compound & symmetry & system & method & remark & result \\
\hline
P3Sc5 & #193 & - & r²SCAN & - & ε_2^inter(3 eV) 8.8; ε_2^inter(5 eV) 8.5 \\
C16H17ClN2O3 & #2 & - & r²SCAN+rVV10 shifted to the HSE06 gap & - & RI at 589 nm (vibration direction 31° from b) 1.58; refractive index at 589 nm in a direction 41° from the a axis 1.94; principal refractive index at 589 nm (axis inclined 39° to c) 2.03 \\
Ag4Mo2O9 & #2 & - & r²SCAN & - & spontaneous magnetization 0.018 T; Fermi-level spin polarization -12 % \\
F6K2NaNp & #14 & - & r²SCAN+U & - & cell volume per atom 17.4 Å^3/atom \\
In2Pd & #225 & - & r²SCAN & - & Pd 4d partial density of states at the Fermi level per eV per Pd atom 0.17; In 5s partial density of states at the Fermi level per eV per In atom 0.073; In 5p partial density of states at the Fermi level per eV per In atom 0.36 \\
Fe7C3 & Pnma & - & r²SCAN & - & net spin moment 1.50 Bohr magnetons per atom \\
Al3C3Hf4Y2 & #15 & - & r²SCAN & - & barycentre of the filled part of the C 2p band referenced to the Fermi energy -3.00 eV \\
Al5Mg2Ti & #139 & - & r²SCAN & - & smallest aluminum–aluminum separation d_min 2.80 angstrom; smallest magnesium–magnesium separation d_min 2.80 angstrom; closest Ti–Al contact distance 2.80 angstrom \\
BaMgP & #129 & - & r²SCAN+rVV10 & - & ΔH_f -0.92 eV per atom \\
NiO12Rh3Sr4 & #229 & - & HSE06 & - & calculated band gap 0.00 eV \\
B4ScW & #191 & - & r²SCAN & - & L* (CIELAB colour) 79; colour parameter a* 1; CIELAB b* (+ yellow, − blue) 2; C* (CIELAB color) 2 \\
CdNaO4V & #63 & - & r²SCAN & - & m*_h,a 2.8 mₑ; hole effective mass along [001] 3.1 mₑ; effective mass of holes in the b direction 3.4 mₑ \\
Fe(H2PO4)2·2H2O & P21/c & - & r²SCAN+U+rVV10 & - & incompressibility 50 GPa \\
K3Mg(CO3)(PO4) & Pmmn & - & HSE06 & - & calculated direct gap E_g^dir 6.58 eV; calculated E_g (with SOC) 6.58 eV \\
B4CrLu & #55 & - & r²SCAN & - & C11 533 GPa; C12 84.4 GPa; C13 66.1 GPa; C22 529 GPa; C23 72.4 GPa; C33 416 GPa \\
Al6SrY & #25 & - & r²SCAN & - & optical absorption per unit volume of a small spherical particle in water between 400 and 700 nm 11 μm²/μm³; optical absorption per unit volume of a small spherical particle in water between 700 and 1350 nm 3.7 μm²/μm³ \\
AgCaZn & #44 & - & r²SCAN & - & L* (CIELAB colour) 88; colour parameter a* -1; CIELAB b* (+ yellow, − blue) 1; C* (CIELAB color) 2 \\
H4Rb2Zn & #62 & - & r²SCAN & - & electron effective mass along the b axis 0.47 mₑ; electron effective mass m_e* along the a direction 0.54 mₑ; electron effective mass along the c axis 1.1 mₑ \\
NdRbSe2 & #166 & - & r²SCAN+rVV10 shifted to the HSE06 gap & 4f levels left out & absorption threshold for vertical transitions at α = 1 μm⁻¹ 3.26 eV; calculated energy difference ΔE (absorption onset minus band gap) 0.61 eV; absorption threshold for vertical transitions at α = 10 μm⁻¹ 3.37 eV; α_direct at λ = 589 nm 0.00 per μm; photovoltaic efficiency limit of a 0.5 μm film from direct optical transitions 1.9 % \\
AlIrO4 & Cmmm & - & r²SCAN & - & closest Al–O contact distance 1.90 angstrom; closest Ir–O contact distance 1.93 angstrom \\
AgRh5Sc6 & #71 & - & r²SCAN & - & ε_2^inter(0.5 eV) 123; ε_2^inter(0.75 eV) 46; ε_2^inter(1 eV) 25; ε_2^inter(1.25 eV) 17; ε_2^inter(1.5 eV) 13; ε_2^inter(2 eV) 9.4 \\
In2LaScZn2 & #156 & - & r²SCAN & - & reflectivity for light of wavelength 450 nm 51 %; reflectivity for light of wavelength 550 nm 53 %; reflectivity for light of wavelength 633 nm 56 %; reflectivity for light of wavelength 650 nm 57 % \\
In3La2Si2 & #12 & - & r²SCAN & - & cell volume per atom 24.9 Å^3/atom \\
FeMn & #164 & - & r²SCAN & - & hyperbolic window width 0.00 eV; mean interband ε″ (800–2500 nm) 47 \\
BaBiO14P4Rb3 & #4 & - & r²SCAN & - & bulk-to-shear modulus ratio 2.10; speed of sound (longitudinal) 3.78 km/s; transverse acoustic velocity 2.04 km/s; average speed of sound 2.28 km/s; Debye temperature T_D 265 K; κ_L,min 0.67 W/mK \\
Br3NaRb2 & #15 & - & r²SCAN+rVV10 shifted to the HSE06 gap & - & absorption threshold for vertical transitions at α = 1 μm⁻¹ 5.35 eV; calculated energy difference ΔE (absorption onset minus band gap) 0.07 eV; absorption threshold for vertical transitions at α = 10 μm⁻¹ 6.18 eV; α_direct at λ = 589 nm 0.00 per μm; photovoltaic efficiency limit of a 0.5 μm film from direct optical transitions 0.0 % \\
FeNb3Ta2 & #65 & - & r²SCAN & - & C11 244 GPa; C12 152 GPa; C13 130 GPa; C22 272 GPa; C23 132 GPa; C33 243 GPa \\
hexagonal europium hydroxide & - & recoil-free γ-ray resonance absorption by europium-151 & r²SCAN & - & Eu isomer shift relative to EuF3 1.6 mm/s \\
Sr3Sn2Ge2 & Immm & - & r²SCAN & - & mean Sr Bader volume 21.9 Å³; mean Sn Bader volume 43.4 Å³; mean Ge Bader volume 31.5 Å³ \\
cubic calcium sulfoaluminate & - & - & r²SCAN & - & V_zz(Ca) 3.66 ×10²¹ V/m²; Ca-site field-gradient asymmetry parameter 0.00; magnitude of e²qQ/h at the Ca site 3.61 MHz; highest ν_NQR(Ca) 0.774 MHz; V_zz(Al) 0.66 ×10²¹ V/m²; Al-site field-gradient asymmetry parameter 0.00 \\
Cu3HfSe4 & #215 & - & r²SCAN & - & ε_2^inter(0.5 eV) 11; ε_2^inter(0.75 eV) 3.8; ε_2^inter(1 eV) 2.5; ε_2^inter(1.25 eV) 2.4; ε_2^inter(1.5 eV) 1.3; ε_2^inter(2 eV) 1.4 \\
C32H20Cl4Cu2N2O8 & #12 & - & r²SCAN+rVV10 shifted to the HSE06 gap & - & principal refractive index at 589 nm (axis inclined 23° to c) 1.64; refractive index at 589 nm in a direction 56° from the a axis 1.73; refractive index n_b at 589 nm 1.74 \\